DFT results

Calculations on SnHg$_{5}$Se$_{4}$Te$_{2}$ (space group Pmm2) with DFT-PBEsol yield a formation energy of 0.00 eV/atom. With r2SCAN+SOC, we obtain for Li$_{2}$CsBr$_{3}$ (space group P$\bar{4}$m2) a formation energy of -1.92 eV/atom. With BLYP, we obtain for AlRh$_{2}$Ti (space group P4/mmm) (remark: doubtful: it includes the strain energy of another functional's geometry) a formation energy of -0.92 eV/atom. With PET-OMat-S (machine-learned potential), we obtain for Ba2CaSb2 (space group P-3m1) a formation energy of -0.94 eV/atom. Calculations on TiCdAg$_{2}$SSe$_{3}$ (space group Amm2) with DFT-PBEsol yield a formation energy of -0.46 eV/atom. Calculations on PdNi3B2 (space group Fmm2) with MACE-MPA-0 (machine-learned potential) yield a formation energy of -0.18 eV/atom. Calculations on Bi$_{2}$SbGaSe$_{6}$ (space group R3m) with r2SCAN+D3(BJ)-ATM yield a formation energy of -0.39 eV/atom. With PET-OMat-S (machine-learned potential), we obtain for Ni$_{5}$Mn$_{4}$ (space group I4/mmm) (remark: not the ground state) a formation energy of -0.01 eV/atom. Calculations on ordered Zr$_{0.5}$Ti$_{0.5}$Co (space group Fm$\bar{3}$m) with PET-OMat-S (machine-learned potential) yield a formation energy of -0.32 eV/atom. With MACE-MPA-0 (machine-learned potential), we obtain for CsHBr2 (space group I4/mcm) a formation energy of -1.22 eV/atom. Calculations on ordered YAs$_{0.75}$P$_{0.25}$ (space group Pm$\bar{3}$m) with hybrid DFT (HSE06) (remark: doubtful: it includes the strain energy of another functional's geometry) yield a formation energy of -1.82 eV/atom. With DFT-PBEsol, we obtain for ZnHg$_{2}$MgSe$_{4}$ (space group Aem2) a formation energy of -0.55 eV/atom. With PET-OMat-S (machine-learned potential), we obtain for Ag$_{7}$Si$_{2}$ (space group P$\bar{3}$m1) a formation energy of 0.16 eV/atom. With DFT (r2SCAN), we obtain for NiCu8In5 (space group Amm2) a formation energy of 0.05 eV/atom. With DFT (r2SCAN), we obtain for K2OsRuF12 (space group C2) (remark: doubtful: it includes the strain energy of another functional's geometry) a formation energy of -2.14 eV/atom. With PBEsol+D3(BJ), we obtain for CdCa$_{2}$O$_{3}$ (space group P$\bar{3}$m1) a formation energy of -2.66 eV/atom. Calculations on LuCaNaH$_{6}$ (space group P$\bar{6}$) with r2SCAN+rVV10 (remark: doubtful: it includes the strain energy of another functional's geometry) yield a formation energy of -0.63 eV/atom. With r2SCAN+SOC, we obtain for BiSnCu$_{2}$In (space group C2/m) (remark: doubtful: it includes the strain energy of another functional's geometry) a formation energy of 0.12 eV/atom. With DFT (r2SCAN), we obtain for Ge$_{3}$Sn$_{2}$SeTe$_{4}$ (space group Cm) a formation energy of -0.14 eV/atom. With DFT-PBEsol, we obtain for ZnScInO$_{4}$ (space group R3m) a formation energy of -2.26 eV/atom. With r2SCAN+D3(BJ)-ATM+SOC, we obtain for Pd2AsTe (space group P-6m2) a formation energy of -0.30 eV/atom. Calculations on Cd2Sn2STe3 (space group Pmmm) with rSCAN (remark: doubtful: it includes the strain energy of another functional's geometry) yield a formation energy of -0.35 eV/atom. Calculations on Ca$_{10}$N$_{4}$SeS$_{3}$ (space group P1) with TM (remark: doubtful: it includes the strain energy of another functional's geometry) yield a formation energy of -1.38 eV/atom. With SevenNet-0 (machine-learned potential), we obtain for Lu$_{4}$CTe$_{3}$ (space group Cmmm) a formation energy of -1.10 eV/atom. With hybrid DFT (HSE06), we obtain for ordered Sn$_{0.5}$Si$_{1.5}$O$_{3}$ (space group R3) (remark: doubtful: it includes the strain energy of another functional's geometry) a formation energy of -1.74 eV/atom. With DFT (r2SCAN), we obtain for Sn4C2TeSe (space group P-6m2) a formation energy of 0.64 eV/atom. With DFT-PBEsol, we obtain for RhSrO$_{6}$Br (space group P312) (remark: doubtful: two programs disagree under PBEsol) a formation energy of -0.89 eV/atom. With mBEEF, we obtain for Sn$_{2}$PdIr$_{2}$MnTi$_{2}$ (space group P$\bar{4}$m2) (remark: doubtful: it includes the strain energy of another functional's geometry) a formation energy of -0.52 eV/atom. Calculations on MoTaTi$_{2}$ (space group P4/mmm) with DFT-PBEsol yield a formation energy of 0.01 eV/atom. With DFT-PBEsol, we obtain for CrNa$_{3}$F$_{6}$ (space group P$\bar{3}$1c) a formation energy of -2.75 eV/atom. With DFT-PBEsol, we obtain for Ru$_{2}$YAsP (space group I4mm) a formation energy of -0.93 eV/atom. Calculations on Sn$_{3}$Sb$_{6}$Te$_{11}$Se (space group Cm) with PET-OMat-S (machine-learned potential) (remark: doubtful: it includes the strain energy of another functional's geometry) yield a formation energy of -0.19 eV/atom.